Simulation summary

Calculations on a vacant Cd site (Va(Cd)) in CdTe (charge -2, atom: Cd with 4 Te at 2.78 to 2.88 Å, 4.5 Å from the defect) with r2SCAN ΔSCF (remark: such values missed their lab check, which had only other elements) yield a ΔE_B(Cd 3d) relative to the perfect crystal of -0.61 eV, an initial-state term of ΔE_B(Cd 3d) (defective minus perfect crystal) of -0.61 eV and a final-state contribution to the Cd 3d core-level shift relative to the perfect crystal of 0.00 eV.